r2SCAN gives tetragonal BaIr2GeAs (space group I4mm) an interband part of Im ε(ω) at a photon energy of 3 eV of 9.6 and an interband part of Im ε(ω) at a photon energy of 5 eV of 7.8.
r2SCAN gives tetragonal BaPdCuSb2 (space group P4/nmm) an interband part of Im ε(ω) at a photon energy of 0.5 eV of 53, an interband part of Im ε(ω) at a photon energy of 0.75 eV of 35, an interband part of Im ε(ω) at a photon energy of 1 eV of 19, an interband part of Im ε(ω) at a photon energy of 1.25 eV of 14, an interband part of Im ε(ω) at a photon energy of 1.5 eV of 8.2 and an interband part of Im ε(ω) at a photon energy of 2 eV of 6.4.
r2SCAN gives CuAl2-type FeSn2 an interband part of Im ε(ω) at a photon energy of 3 eV of 24 and an interband part of Im ε(ω) at a photon energy of 5 eV of 9.8.
r2SCAN predicts that orthorhombic YCoIr (space group Imma) has an interband part of Im ε(ω) at a photon energy of 3 eV of 15 and an interband part of Im ε(ω) at a photon energy of 5 eV of 8.1.
r2SCAN predicts that orthorhombic Ti2RhIr5 (space group Pbam) has an interband part of Im ε(ω) at a photon energy of 3 eV of 38 and an interband part of Im ε(ω) at a photon energy of 5 eV of 7.5.
r2SCAN gives SrCaGaGe (space group Amm2) an interband part of Im ε(ω) at a photon energy of 0.5 eV of 2.2, an interband part of Im ε(ω) at a photon energy of 0.75 eV of 4.7, an interband part of Im ε(ω) at a photon energy of 1 eV of 9.3, an interband part of Im ε(ω) at a photon energy of 1.25 eV of 8.7, an interband part of Im ε(ω) at a photon energy of 1.5 eV of 14 and an interband part of Im ε(ω) at a photon energy of 2 eV of 18.
r2SCAN predicts that hexagonal La3PdPt2Pb3 (space group P-62m) has an interband part of Im ε(ω) at a photon energy of 3 eV of 14 and an interband part of Im ε(ω) at a photon energy of 5 eV of 9.4.
r2SCAN gives hexagonal Sr2Mg6Al3 (space group P-62m) an interband part of Im ε(ω) at a photon energy of 3 eV of 9.7 and an interband part of Im ε(ω) at a photon energy of 5 eV of 2.1.
r2SCAN predicts that CaMnCuC (space group P4/nmm) has an interband part of Im ε(ω) at a photon energy of 3 eV of 6.7 and an interband part of Im ε(ω) at a photon energy of 5 eV of 7.4.
r2SCAN gives tetragonal Nb5Mo4Pt (space group P4/mmm) an interband part of Im ε(ω) at a photon energy of 0.5 eV of 124, an interband part of Im ε(ω) at a photon energy of 0.75 eV of 83, an interband part of Im ε(ω) at a photon energy of 1 eV of 56, an interband part of Im ε(ω) at a photon energy of 1.25 eV of 52, an interband part of Im ε(ω) at a photon energy of 1.5 eV of 47 and an interband part of Im ε(ω) at a photon energy of 2 eV of 28.
r2SCAN gives tetragonal LaNiRhIn2 (space group P4/nmm) an interband part of Im ε(ω) at a photon energy of 3 eV of 9.5 and an interband part of Im ε(ω) at a photon energy of 5 eV of 6.0.
r2SCAN gives hexagonal RuIr (space group P-6m2) an interband part of Im ε(ω) at a photon energy of 3 eV of 30 and an interband part of Im ε(ω) at a photon energy of 5 eV of 9.3.
r2SCAN predicts that Zr2PdGe2 (space group C2/m) has an interband part of Im ε(ω) at a photon energy of 0.5 eV of 57, an interband part of Im ε(ω) at a photon energy of 0.75 eV of 32, an interband part of Im ε(ω) at a photon energy of 1 eV of 25, an interband part of Im ε(ω) at a photon energy of 1.25 eV of 25, an interband part of Im ε(ω) at a photon energy of 1.5 eV of 23 and an interband part of Im ε(ω) at a photon energy of 2 eV of 21.
r2SCAN predicts that Ca2Pd3ZnSi4 (space group P-4m2) has an interband part of Im ε(ω) at a photon energy of 0.5 eV of 64, an interband part of Im ε(ω) at a photon energy of 0.75 eV of 40, an interband part of Im ε(ω) at a photon energy of 1 eV of 25, an interband part of Im ε(ω) at a photon energy of 1.25 eV of 24, an interband part of Im ε(ω) at a photon energy of 1.5 eV of 17 and an interband part of Im ε(ω) at a photon energy of 2 eV of 9.6.
r2SCAN predicts that orthorhombic NiRu2Al3 (space group Cmmm) has an interband part of Im ε(ω) at a photon energy of 0.5 eV of 30, an interband part of Im ε(ω) at a photon energy of 0.75 eV of 24, an interband part of Im ε(ω) at a photon energy of 1 eV of 19, an interband part of Im ε(ω) at a photon energy of 1.25 eV of 16, an interband part of Im ε(ω) at a photon energy of 1.5 eV of 18 and an interband part of Im ε(ω) at a photon energy of 2 eV of 14.
r2SCAN gives monoclinic Ti2Nb3Sn2 (space group C2/m) an interband part of Im ε(ω) at a photon energy of 0.5 eV of 68, an interband part of Im ε(ω) at a photon energy of 0.75 eV of 53, an interband part of Im ε(ω) at a photon energy of 1 eV of 38, an interband part of Im ε(ω) at a photon energy of 1.25 eV of 34, an interband part of Im ε(ω) at a photon energy of 1.5 eV of 31 and an interband part of Im ε(ω) at a photon energy of 2 eV of 25.